SnGe [P63mc] | MACE-MPA-0 (machine-learned potential) (remark: without LO-TO splitting) | ω_max(Γ) 190 cm⁻¹
SrLi2Pt [Cmcm] | DFT (LDA) | volume 21.2 Å3/atom